First-principles data

Q: What does LAK on r2SCAN geometries give for a Ga atom (bonded to 4 O; 2.84 Å from the defect) at interstitial H (charge +1; as a hydroxyl; nearest metals In at 2.4 Å, In at 2.6 Å, Zn at 2.8 Å, Zn at 2.8 Å and Ga at 2.8 Å) in amorphous InGaZnO4 quenched at 270 K/ps (remark: such values missed their lab check; a learned potential made the glass)?
A: The ⁷¹Ga quadrupolar coupling constant C_Q is 15.4 MHz.